Task: estimate the PBEsol on HSE06 geometries result for a Co dopant on a Hf site (Co_Hf) in hafnon (HfSiO4) (charge -2, spin 3/2, about Cs symmetry, nucleus: O with 1 Si at 1.60 Å, 1 Co at 2.05 Å and 1 Hf at 2.16 Å, 2.05 Å from the atom with the most spin).
Answer: Fermi contact hyperfine coupling a_iso of ¹⁷O -19.4 MHz, A_dip(¹⁷O) (A∥ = A_iso + 2A_dip) -2.69 MHz and spin density integrated over the atom's Voronoi cell 0.045 electrons

Q: What does PBEsol on HSE06 geometries give for Nb on Ga's site in β-Ga2O3 (C2/m) (charge +1, spin 1/2, on the Ga site with 6 O at a mean 2.00 Å, about Cs symmetry, nucleus: O with 2 Ga at 1.88 Å and 1 Nb at 1.97 Å, 1.97 Å from the atom with the most spin)?
A: The Fermi contact hyperfine coupling a_iso of ¹⁷O is 2.60 MHz, the A_dip(¹⁷O) (A∥ = A_iso + 2A_dip) is 1.28 MHz, the ¹⁷O quadrupole coupling constant is 3.98 MHz and the spin density integrated over the atom's Voronoi cell is -0.002 electrons.